Calculated properties

compound	symmetry	system	method	remark	result
quartz (silica)	P3₂21	Ga replacing Si, charge 0, spin 1/2, about C1 symmetry, nucleus: O with 1 Si at 1.60 Å and 1 Ga at 1.77 Å, 2.79 Å from the atom with the most spin	r2SCAN on HSE06 geometries	HSE06, which gave the structure, may spread the hole too far	¹⁷O quadrupolar coupling constant CQ -4.15 MHz; integrated spin magnetization in the atom's Voronoi volume 0.090 electrons
TiN(001)/a-SiO₂/TiN(001) (+1.7 O/nm²)	-	O atom (bonded to 2 Si at 1.62 to 1.71 Å with an angle of 96°; 2.6 Å from the defect's centre; 3.8 Å into the amorphous SiO2 from the electrode's outer plane) at interstitial O (2.0 Å into the amorphous SiO2 from the electrode's outer plane) in a stack	LAK ΔSCF on r2SCAN geometries	atoms' shifts narrowly missed their lab check; one small model of the interface; the shift's zero is unsure by a few tenths of an eV	O 1s binding energy shift with respect to the average in defect-free amorphous SiO₂ at 3–5.5 Å from the metal -1.42 eV